At the transition-state theory on r²SCAN+rVV10 level, the reaction Ru(EtCp)* + H2 → RuH* + EtCpH on amorphous Si3N4 with 4.3 NH2 and 4.3 NH per nm², carrying the product of N-H* + Ru(EtCp)(NC4H4) → N-Ru(EtCp)* + pyrrole (1.16 nm² cell, gas at 10 Pa) (remark: not checked against measurements; a lower path may exist; its edge-sharing tetrahedra may be unusually reactive; one patch of a glass that a learned potential made; the precursor's own reaction is doubtful; the product can fall back, so it assumes a further step that takes 1 s; the saddle covers only part of the step; the slab has a lower form; with estimated vibrations) shows a log10(r$_{net}$ / s⁻¹) per site at 150 °C, competing reactions neglected of -18.3, a log10(r$_{net}$ / s⁻¹) per site at 250 °C, competing reactions neglected of -17.0, a log10(r$_{net}$ / s⁻¹) per site at 350 °C, competing reactions neglected of -16.0 and a log10(r$_{net}$ / s⁻¹) per site at 450 °C, competing reactions neglected of -13.3.
At the transition-state theory on optB88-vdW//r²SCAN+rVV10 level, the reaction Ru(EtCp)2 → C14H17Ru* + H* (by C-H scission, on the surface's metal atoms; Ru(EtCp)2 = bis(ethylcyclopentadienyl)ruthenium) at a full inhibitor layer of butanethiol (bound by BuSH → C4H9S* + ½ H2; 5.7 per nm²) on O-precovered Ru(0001) (θ = 0.25 ML, hcp hollows, 2×2 structure) (in-plane cell area 1.76 nm², pressure of the gas 10 Pa) (remark: not checked against measurements; from a constrained structure, not a true saddle; the final products' energy is unknown; with estimated vibrations) shows a log10(r$_{net}$ / s⁻¹) per site at 150 °C, competing reactions neglected of -63.8, a log10(r$_{net}$ / s⁻¹) per site at 250 °C, competing reactions neglected of -51.7 and a log10(r$_{net}$ / s⁻¹) per site at 350 °C, competing reactions neglected of -43.4.